First-principles data

| crystal | system | functional | remark | result |
|---|---|---|---|---|
| the reaction Ti(NH2)CpCl2* → Ti(HCl)Cp(NH)Cl* on N/Ti-terminated TiN(100) | - | optB88-vdW//rev-vdW-DF2 | the same calculation in rev-vdW-DF2 missed its lab check; no saddle, and the path may rise further; the top lies below the separated reactants or products | maximum energy along the proposed reaction path, relative to the adsorbed reactant 2.37 eV |
| Al(CH₃)Cl* → AlCl* + CH₃* on Ru(0001) | - | optB88-vdW//rev-vdW-DF2 | the same calculation in rev-vdW-DF2 missed its lab check; no saddle was found on the path | maximum energy along the proposed reaction path, relative to the adsorbed reactant 0.26 eV |
| splitting of chemisorbed MoCl₃ into adsorbed MoCl₂ and a chlorine adatom on Si-terminated Mo₃Si(110) | - | optB88-vdW//rev-vdW-DF2 | the same calculation in rev-vdW-DF2 missed its lab check; no saddle was found on the path | maximum energy along the proposed reaction path, relative to the adsorbed reactant 0.20 eV |
| reaction Mo(CH3NCH2)(N(CH3)2)3* → Mo(N(CH3)2)3* + CH3NCH2* on Si-terminated hexagonal MoSi2(10-11) | - | RPBE//rev-vdW-DF2 | no saddle, as the path falls straight to the products; the top lies below the separated reactants or products | maximum energy along the proposed reaction path, relative to the adsorbed reactant -0.06 eV |
| SiClF₂* dissociation into SiF₂* and Cl* on the Si-terminated C49-TiSi₂(021) surface (a < c < b) | - | RPBE//rev-vdW-DF2 | no saddle was found on the path | maximum energy along the proposed reaction path, relative to the adsorbed reactant 0.41 eV |
| MoOBr₃* dissociation to MoBr₃* + O* on O/Mo(110) with an initial coverage of 8.0 O atoms/nm² | 1.12 nm² cell | RPBE//rev-vdW-DF2 | the layer rearranges into a higher form than its reference, and a lower one may exist; the barrier may be far too high, as the top wasn't joined to the reactant; no saddle, as the path falls straight to the products | maximum energy along the proposed reaction path, relative to the adsorbed reactant 0.54 eV |
| reaction AlH(acac)* → Al(acac)* + H* on Ir(111) | acac: acetylacetonate | RPBE//rev-vdW-DF2 | a stray imaginary mode, so a lower structure may lie near; no saddle was found on the path | maximum energy along the proposed reaction path, relative to the adsorbed reactant 0.14 eV |
| the reaction SiClOC(CH3)(CHC(CH3)(O))* → acac* + SiCl* on Ru/Si-terminated CsCl-type RuSi(110) | acac: acetylacetonate | rev-vdW-DF2 | this method missed its lab check; no saddle was found on the path | maximum energy along the proposed reaction path, relative to the adsorbed reactant 0.65 eV |
| splitting of chemisorbed AlH(CH₃)₂F into adsorbed Al(CH₃)₂F and a hydrogen adatom on Al-terminated Al₃Ta(110) | - | optB88-vdW//rev-vdW-DF2 | the same calculation in rev-vdW-DF2 missed its lab check; an earlier saddle may be higher; no saddle was found on the path; the top lies below the separated reactants or products | maximum energy along the proposed reaction path, relative to the adsorbed reactant 0.30 eV |
| formation of Al(CH₃CH(CH₂)CH₃)3* and Cl* from Al(CH₃CH(CH₂)CH₃)3Cl* on the Al-terminated (001) facet of θ-phase CuAl₂ | - | RPBE//rev-vdW-DF2 | no saddle was found on the path | maximum energy along the proposed reaction path, relative to the adsorbed reactant 0.51 eV |
| reaction SiBr3* → SiBr2* + Br* on Si-terminated ZrSi2(021) (axes c < a < b) | - | rev-vdW-DF2 | this method missed its lab check; no saddle was found on the path | maximum energy along the proposed reaction path, relative to the adsorbed reactant 0.20 eV |
| cleavage of Al(C₂H₅)F₂* into AlF₂* and C₂H₅* on γ-TiAl(110) terminated by Al | - | optB88-vdW//rev-vdW-DF2 | the same calculation in rev-vdW-DF2 missed its lab check; no saddle was found on the path | maximum energy along the proposed reaction path, relative to the adsorbed reactant 0.57 eV; energy of the highest point on the proposed path relative to the gas-phase reactant -1.44 eV |
| reaction Al(CH3CH(CH2)CH3)2(CH2CHCH2)* → Al(CH3CH(CH2)CH3)2* + CH2CHCH2* on Al/Rh-terminated RhAl(110) | - | optB88-vdW//rev-vdW-DF2 | the same calculation in rev-vdW-DF2 missed its lab check; a bond is so stretched that an adsorbate may be little more than its pieces; the barrier may be far too high, as the path may not begin at the reactant's lowest pose; the path may not begin at the reactant's pose; no saddle was found on the path | maximum energy along the proposed reaction path, relative to the adsorbed reactant 0.41 eV |
| CH₃N(C)CH₂CH₂N(CH)CH₃* → CH₃N(C)CH₂CH₂N(C)CH₃* + H* on Al/Co-terminated CoAl(110) | - | r2SCAN+rVV10//rev-vdW-DF2 | the same calculation in rev-vdW-DF2 missed its lab check; no saddle was found on the path; the slab's lower magnetic state isn't used; the top lies below the separated reactants or products | maximum energy along the proposed reaction path, relative to the adsorbed reactant -0.15 eV |
| AlHI* → AlI* + H* on Al/Sc-terminated Al₃Sc(111) | - | optB88-vdW//rev-vdW-DF2 | the same calculation in rev-vdW-DF2 missed its lab check; no saddle, as the path falls straight to the products | maximum energy along the proposed reaction path, relative to the adsorbed reactant 0.43 eV |
| dissociation of SiBr₃I* into SiBr₂I* and Br* on the Si-terminated TiSi(210) surface (lattice parameters b < c < a) | - | RPBE//rev-vdW-DF2 | it probably has a faster way to split; no saddle, as the path falls straight to the products | maximum energy along the proposed reaction path, relative to the adsorbed reactant 0.15 eV; energy of the highest point on the proposed path relative to the gas-phase reactant 0.18 eV |
| SiHCl₃* → SiCl₃* + H* on Co/Si-terminated CoSi₂(110) | - | rev-vdW-DF2 | this method missed its lab check; it probably has a faster way to split; no saddle was found on the path; the top lies below the separated reactants or products | maximum energy along the proposed reaction path, relative to the adsorbed reactant -0.06 eV; energy of the highest point on the proposed path relative to the gas-phase reactant -0.49 eV |
| the reaction Al(CH3CH(CH2)CH3)3I* → Al(CH3CH(CH2)CH3)3* + I* on Al-terminated Al3Ti(110) | - | rev-vdW-DF2 | this method missed its lab check; no saddle was found on the path | maximum energy along the proposed reaction path, relative to the adsorbed reactant 0.24 eV |
| the reaction cyclo[CH(SiCl2)CHCHCHCH]* → (Cp)* + SiCl2* on Si-terminated TaSi2(10-12) | - | rev-vdW-DF2 | this method missed its lab check; no saddle was found on the path | maximum energy along the proposed reaction path, relative to the adsorbed reactant 0.94 eV |
| *Mo(NH)Cl₄ → *Mo(HCl)NCl₃ on β-Mo₂N(001) (Mo/N termination) | - | RPBE//rev-vdW-DF2 | no saddle was found on the path; the top lies below the separated reactants or products | maximum energy along the proposed reaction path, relative to the adsorbed reactant 1.13 eV |
| SiF₂* → SiF* + F* on Ni/Si-terminated NiSi(111) | - | r2SCAN+rVV10//rev-vdW-DF2 | the same calculation in rev-vdW-DF2 missed its lab check; the surface itself rearranges; no saddle, as the path falls straight to the products | maximum energy along the proposed reaction path, relative to the adsorbed reactant 0.26 eV; energy of the highest point on the proposed path relative to the gas-phase reactant -2.30 eV |
| the reaction Ta(N(CH3)2)4(NH)* → Ta(N(CH3)2)4* + NH* on N-terminated ε-TaN(10-11) | - | RPBE//rev-vdW-DF2 | no saddle was found on the path | maximum energy along the proposed reaction path, relative to the adsorbed reactant 0.40 eV |
| surface reaction SiH₃SiHSiH₃_ads → SiH₃SiH_ads + SiH₃_ads on tetragonal WSi₂(112), Si termination | - | r2SCAN+rVV10//rev-vdW-DF2 | the same calculation in rev-vdW-DF2 missed its lab check; no saddle, as the path falls straight to the products | maximum energy along the proposed reaction path, relative to the adsorbed reactant 0.40 eV |
| elementary step SiH₂Cl₂* → SiH₂Cl* + Cl* on the Si-terminated (011) surface of IrSi (axes b < a < c) | - | RPBE//rev-vdW-DF2 | no saddle was found on the path; further bonds break past the saddle; the reactant is unbound in this method, so this means little; the top lies below the separated reactants or products | maximum energy along the proposed reaction path, relative to the adsorbed reactant -0.01 eV |
| reaction Al(CH3CH(CH2)CH3)2(Cp)* → Al(CH3CH(CH2)CH3)2* + (Cp)* on Al-terminated RuAl(100) | - | optB88-vdW//rev-vdW-DF2 | the same calculation in rev-vdW-DF2 missed its lab check; no saddle, and the path may rise further | maximum energy along the proposed reaction path, relative to the adsorbed reactant 0.08 eV; energy of the highest point on the proposed path relative to the gas-phase reactant -1.85 eV |
| the reaction I2* → 2 I* on Si-terminated NiSi2(111) | - | rev-vdW-DF2 | this method missed its lab check; no saddle was found on the path | maximum energy along the proposed reaction path, relative to the adsorbed reactant 0.01 eV; energy of the highest point on the proposed path relative to the gas-phase reactant -0.95 eV |
| on Rh(211), the step Rh(cyclo-CCHCHCHCH)(C₂H₄)₂(a) → Rh(C₂H₄)₂(a) + cyclo-CCHCHCHCH(a) | - | rev-vdW-DF2 | this method missed its lab check; no saddle, and the path may rise further | maximum energy along the proposed reaction path, relative to the adsorbed reactant 0.81 eV |
| Al(C₂H₅)₂Cl* → Al(C₂H₅)₂* + Cl* on Al/Ni-terminated NiAl(110) | - | RPBE//rev-vdW-DF2 | no saddle was found on the path | maximum energy along the proposed reaction path, relative to the adsorbed reactant 0.34 eV; energy of the highest point on the proposed path relative to the gas-phase reactant 0.10 eV |
| the reaction SiI2N(C(CH3)(NCH(CH3)2))(CH(CH3)2)* → SiIN(C(CH3)(NCH(CH3)2))(CH(CH3)2)* + I* on Co/Si-terminated CoSi(100) | - | rev-vdW-DF2 | this method missed its lab check; close to its periodic image, so may depend on the cell's size; no saddle, as the path falls straight to the products | maximum energy along the proposed reaction path, relative to the adsorbed reactant 0.08 eV |
| Al(CH₃CH(CH₂)CH₃)(Cp)* → Al(Cp)* + CH₃CH(CH₂)CH₃* on Al/Ir-terminated IrAl(110) | - | RPBE//rev-vdW-DF2 | no saddle, as the path falls straight to the products | maximum energy along the proposed reaction path, relative to the adsorbed reactant 1.09 eV |
| reaction NiI* → Ni* + I* on Ni-terminated δ-Ni2Si(100) (axes b < a < c) | - | optB88-vdW//rev-vdW-DF2 | the same calculation in rev-vdW-DF2 missed its lab check; no saddle was found on the path | maximum energy along the proposed reaction path, relative to the adsorbed reactant 0.69 eV |